DFT results

According to PBEsol, orthorhombic AlV5 [No. 65] (at 20 GPa) (remark: without LO-TO splitting) has a highest Γ-point phonon frequency of 449 cm^-1. According to MACE-MPA-0 (machine-learned potential), Mg2PbGeAs4 [I-4] (remark: without LO-TO splitting) has a highest Γ-point phonon frequency of 294 cm^-1. According to HSE06, NiAl4 [R-3m] (remark: without LO-TO splitting) has a highest Γ-point phonon frequency of 336 cm^-1. At the PET-OMAD-S (machine-learned potential) level, trigonal Cu3NaSe2 [No. 164] (remark: without LO-TO splitting) shows a highest Γ-point phonon frequency of 346 cm^-1.